Simulation summary

We ran DD-PBE0 on ScIn2AlN4 in R-3m (+2.4% biaxial strain in the (0001) plane) and found that its computed lowest direct band-gap energy E_dir is 2.492 eV.
We ran DFT (r2SCAN) on MgHg4STe4 in No. 119 (under 3 GPa) and found that its computed lowest direct band-gap energy E_dir is 0.265 eV.
We ran DFT (PBEsol) on CuPt-type InGaP2 (under biaxial strain of +3% in the (10-10) plane, other dimensions fixed) and found that its computed lowest direct band-gap energy E_dir is 0.263 eV. Measurements on unstrained InGaP2 (CuPt-ordered, R3m) find a band gap of 1.8 eV (298 K, approximate, spontaneously ordered sample).
When AgFeS2 in No. 82 is calculated with HISS, the computed lowest direct band-gap energy E_dir is 2.617 eV and the largest atomic spin magnetic moment is 3.891 Bohr magnetons.
When Cs3Rb2AuSb2 in No. 166 is calculated with GW (G0W0@PBEsol), the computed lowest direct band-gap energy E_dir is 1.977 eV.
When ZnSc2GeN4 in No. 82 is calculated with r2SCAN0+SOC, the computed lowest direct band-gap energy E_dir is 5.167 eV.
We ran hybrid DFT (HSE06) on Na2ZnSiS2Se2 in No. 42 and found that its computed lowest direct band-gap energy E_dir is 2.580 eV.
When hafnon (HfSiO4) (ε_[001] = +1.5%, uniaxial) is calculated with hybrid DFT (HSE06), the computed lowest direct band-gap energy E_dir is 7.635 eV, the energy relative to the unstrained structure is 2.990 meV per atom and the applied uniaxial stress (σ > 0 for tension) is 5.843 GPa.